Simulation summary

DFT (r2SCAN) gives an isolated 2.94 nm thick (11-20) slab of TaN in No. 187 (20-layer slab at 300 K, current in the [0001] direction, from site projections within atomic spheres) (remark: magnetic here, unlike the bulk, perhaps spuriously) a G_surf/G_total (ballistic, surface states having over 75% of their weight within 5 Å of the surface) of 84 %.

DFT (r2SCAN) predicts that an isolated 2.9 nm thick (110) slab of Mo in No. 229 (thickness: 13 atomic layers, top-side adsorbate: ordered F at 7.1 atoms/nm², temperature: 300 K, transport direction: [1-1-1], partitioning: atomic-sphere projection) has a G_surf/G_total (ballistic, surface states having over 75% of their weight within 5 Å of the surface) of 12 %.